Calculated properties

At the rev-vdW-DF2 level, Mo₂S₄Se₂W [P3m1, No. 156] (+2.25% uniaxial strain along [1-100]) shows a directionally averaged hole effective mass (harmonic mean) of 0.866 m₀, an E(ε) − E(0) of 5.460 meV/atom and a uniaxial stress (+ tensile, − compressive) of 4.196 GPa.
At the DFT (LDA) level, As₃Ga₂In₄P₃ [Cm, No. 8] (+3.6% shear strain between [001] and [010]) shows a calculated band gap of 0.00 eV.
At the PET-OMat-S (machine-learned potential) level, CoPd₃Si₈ [R-3m, No. 166] (remark: doubtful: it relaxed to a cell whose proportions differ from the given one's by over 8%; without LO-TO splitting) shows a highest Γ-point phonon frequency of 369 1/cm.
At the LAK level, Pb2SSe [R-3m] shows a volume of 29.7 Å3/atom.
According to rVV10, SSeSn₂ [Amm2, No. 38] (at 2 GPa) has a volume of 25.5 Å3/atom.
According to AM05, MoPt [P4/mmm] (on the lattice of CoPt) has a density of states within about 0.2 eV of the Fermi energy of 1.084 states/eV per atom and a mean Fermi velocity ⟨vF⟩ of 4.286 10⁵ m/s.
According to RPBE, YSiGeNbO8 [I-4m2] (remark: doubtful: it includes the strain energy of another functional's geometry) has a formation energy from the elements of -2.34 eV atom⁻¹.
At the GW (G0W0@PBE) level, MoO₆W [Amm2, No. 38] (+1.2% shear strain between [100] and [010]) shows a calculated lowest direct band-gap energy E_dir of 2.418 eV.
At the DFT-PBEsol level, MoO₅Zr [I4mm, No. 107] (at 4 GPa) shows a dilatation ΔV/V of -3.130 %.
According to DFT-PBEsol, NiZnInSb [P3m1] has a density of states within about 0.2 eV of the Fermi energy of 0.397 states/eV per atom and a mean Fermi velocity ⟨vF⟩ of 7.668 10⁵ m/s.
According to DFT-PBEsol, NbO₄Zr [P4/mmm, No. 123] (+2.4% uniaxial strain along [110]) has a volume of 10.6 Å3/atom.
According to DFT (r2SCAN), Fe₃Y [R-3m, No. 166] has a volume of 15.7 Å3/atom.